a single Ru adatom on W(110) with Bi in a quarter of its top layer by r2SCAN+rVV10 (remark: the adatom is metastable, as it's lower once it enters or rearranges the surface; probably depends on the cell's size; the added element's arrangement is assumed) -> distance to the closest W atom at the energetically most favorable site 2.43 Å, adsorption height at the most stable site, measured from the clean surface's topmost atom 0.62 Å, Bader partial charge at the energetically preferred site -0.68 e, unsigned Hirshfeld spin moment of the adatom in its ground-state adsorption site 0.00 μB